Calculations on a surface Mo atom (bonded to 10 Mo, and to I of the adsorbate; level with the adsorbate-free surface's top heavy atom; one of 6 alike) beside intact adsorbed TiI4 on clean Mo(110) (surface concentration Γ = 0.89 nm⁻²) with PBEsol ΔSCF on r2SCAN+rVV10 geometries (remark: its lab check passed, but had no case like this; partly dissociated, with a bond stretched by over 18%; at best metastable, as a reacted form is lower) yield an E_B(Mo 3d5/2) (E_F = 0, calibrated to one experimental line) of 227.66 eV and an E_B(Mo 3d5/2) − E_B(substrate Mo 3d5/2) of -0.24 eV.